Calculations on TiMoNiCo<sub>5</sub> intermetallic (Pmm2, orthorhombic) with PET-OMat-S (machine-learned potential) (remark: without LO-TO splitting) yield a highest phonon wavenumber at q = 0 (without LO–TO splitting) of 260 cm^-1. With DFT-PBEsol, we obtain for cerium zinc nickel nitride (Ce<sub>2</sub>ZnNiN) (P4/mmm, tetragonal) (remark: without LO-TO splitting) a highest phonon wavenumber at q = 0 (without LO–TO splitting) of 593 cm^-1. With DFT-PBEsol, we obtain for YFeIn intermetallic (C2/m, monoclinic) (remark: without LO-TO splitting) a highest phonon wavenumber at q = 0 (without LO–TO splitting) of 294 cm^-1. Calculations on Pb2SSe (R3m) with DFT (LDA) (remark: without LO-TO splitting) yield a highest phonon wavenumber at q = 0 (without LO–TO splitting) of 201 cm^-1.